Computed values

GGA-PBEsol predicts that monoclinic Ti3CuAl2 [P2/m] has an energy of formation of -0.30 eV per atom. r²SCAN predicts that rhombohedral MgBiO3 [R3] has a lattice constant a of 5.542 Å, a lattice constant c of 14.22 Å, a density of 7.411 g/cm³ and a mean distance to the nearest neighbour of 2.101 Å. PET-OMAD-S+D3(BJ) (machine-learned potential) gives monoclinic MgBeCd4Se2Te4 [C2] an energy of formation of -0.43 eV per atom. BEEF-vdW predicts that hexagonal LuCuGa [P63/mmc] has an energy of formation of -0.46 eV per atom.